We ran GFN1-xTB (tight binding) on Ga2Al5As7 in C2 (C2 ordering, 52% unlike pairs) and found that its total energy minus that of the C2 configuration in which 48% of pairs are unlike is -1.521 meV atom⁻¹.